DFT results

α-lead difluoride | PBE | lowest optical phonon at the zone centre (negative if imaginary) 24.48 cm⁻¹ | mean electronic relative permittivity 3.486 | long-wavelength refractive index (mean over directions) 1.867; vs experiment: refractive index 1.847 (at 589 nm, 9-coordinate polymorph); PbF2 (phase not stated): electronic permittivity 3.08
Ti2ZrCN2 (space group I4/mmm), -1.5% biaxial strain in the (110) plane | r2SCAN | strain normal to the (110) plane 0.737 %
tetragonal La2CoO4 (space group I4/mmm) | PW91 | density of states within about 0.2 eV of the Fermi level 0.469 states/eV per atom | spin polarisation near the Fermi level -66.26 % | largest spin moment on one atom 1.805 μB; vs experiment: La2CoO4 (phase not stated): ordered moment 2.9 μB (single crystal, for Co, same in both magnetic phases, not corrected for zero-point reduction, neutron diffraction)
rhombohedral SbB5N6 (space group #155) | PBEsol (remark: doubtful) | density of states within about 0.4 eV of the Fermi level 0.355 states/eV per atom
Pt3Hg (space group Pm-3m), +0.8% biaxial strain in the (111) plane | PET-OMAD-S (machine-learned potential) | energy relative to the unstrained cell 1.489 meV/atom | mean in-plane stress, positive in tension 1.857 GPa
AlIn4GaTe3Se3, ultrathin sheet, in-plane strain: -1.5%, biaxial | PBEsol (remark: doubtful) | electron affinity 3.66 eV
rhombohedral zinc germanium dinitride (space group #166), +0.5% biaxial strain parallel to (10-10) | r2SCAN (remark: doubtful) | hole mass (harmonic mean over directions) 0.621 m_e
tetragonal Pb2TiHfO6 (space group #123) | r2SCAN | hole mass (harmonic mean over directions) 0.473 m_e
Ga3AlP4 (space group Amm2) | SevenNet-l3i5 (machine-learned potential) | volume 20.8 Å³ per atom
trigonal Au2CuInSn (space group #156) | r2SCAN | volume 19.9 Å³ per atom
tetragonal Ba3HfPb2O9 (space group #123) | PBE | volume 15.8 Å³ per atom
hexagonal RbO (space group #194) | r2SCAN | volume 20.7 Å³ per atom